DFT results

formula	symmetry	functional	calculated smallest vertical gap relative to the band gap Eg, both from DD-RSH-CAM [eV]
monoclinic monocalcium aluminate (CaAl2O4)	P2_1/m	DD-RSH-CAM	0.00
monoclinic O4SnZr	P2/c	DD-RSH-CAM with spin-orbit coupling	0.00
Pb2TeI2	R-3m	DD-RSH-CAM with spin-orbit coupling	0.00
Li2MgZnAs2	P-4m2	DD-RSH-CAM with spin-orbit coupling	0.00